Simulation summary

r2SCAN predicts that tetragonal titanium tin oxide (Ti₂Sn₃O₁₀) (P4₂/mnm) has an energy of formation of -2.4 eV per atom. r2SCAN gives orthorhombic intermetallic Mg₂IrGa₃ (Cmcm) an energy of formation of -0.4 eV per atom.